DFT results

| crystal | symmetry | lab value | method | electronic permittivity by r2SCAN |
|---|---|---|---|---|
| CsPO3 | P21 | - | r²SCAN | 2.31 |
| monoclinic SrAlTaO5 | C2/c, No. 15 | - | r²SCAN | 3.64 |
| tetragonal Tl4SnS4 | P-421c, No. 114 | - | r²SCAN | 7.10 |
| hexagonal Na4Cu4Se3S | P63/mmc, No. 194 | - | r²SCAN | 7.29 |
| fergusonite LuNbO4 | - | - | r²SCAN | 4.62 |
| triclinic Hg2PtI6 | P-1, No. 2 | - | r²SCAN | 6.58 |
| orthorhombic AgBiSeBr2 | Cmcm, No. 63 | - | r²SCAN | 8.33 |
| tetragonal Ca(N3)2 | I422, No. 97 | - | r²SCAN | 3.06 |
| tetragonal Tl2CdGeTe4 | I-42m, No. 121 | - | r²SCAN | 11.97 |
| hexagonal SrO | P63/mmc, No. 194 | SrO (Fm-3m): electronic permittivity = 3.31 (square of refractive index) | r²SCAN | 3.57 |
| tetragonal Sr2PtH4 | I4/mmm, No. 139 | - | r²SCAN | 7.74 |
| monoclinic ZnS2O7 | C2, No. 5 | - | r²SCAN | 2.66 |